At the hybrid DFT (HSE06) level, substitutional Si on the Ga site neighboring interstitial N in wurtzite gallium mononitride (P63mc, no. 186) (most stable configuration of each charge state) (remark: the pair may not be bound; not checked against measurements) shows a relaxation volume at charge +2, Fermi level at the top of the valence band of 9.1 Å3, a relaxation volume for q = +2, EF at the CBM of 21.3 Å3, a strain derivative of the defect formation energy, dE_f/dε, for biaxial tension in the (001) plane, q = +2, EF at the VBM of -176 meV/%, a strain sensitivity of the defect formation energy under [100] uniaxial tensile stress, signed minimum over orientations (q = +2, Fermi level at VBM) of -75 meV/% and a max. dE_f/dε over orientations (uniaxial stress ∥ [100], tensile ε > 0, q = +2, EF = E_VBM) of -29 meV/%.